{"compound": "N_O near the a-HfO2/a-In3GaZn2O8 interface", "system": "d = 6.4 Å from interface 1 into a-In3GaZn2O8, first shell 1 Ga / 2 In / 1 Zn", "method": "HSE", "remark": "one site in one model; this method missed its lab check", "isotropic N-14 hyperfine coupling of the atom with the most spin (charge state 0) [MHz]": 24.8}
{"compound": "N on O's site with added H near the interface of amorphous SiO2 on amorphous InGaZnO4", "system": "6.3 Å into the amorphous InGaZnO4 from interface 2", "method": "HSE", "remark": "one site in one model; the passivant doesn't stay bonded at the defect; this method missed its lab check", "isotropic N-14 hyperfine coupling of the atom with the most spin (charge state +5) [MHz]": 46.7}
{"compound": "V_O + N near the interface of m-HfO2(001) on amorphous SiO2", "system": "1.5 Å from interface 1 in m-HfO2", "method": "HSE", "remark": "one site in one model; this method missed its lab check", "isotropic N-14 hyperfine coupling of the atom with the most spin (charge state 0) [MHz]": 18.3}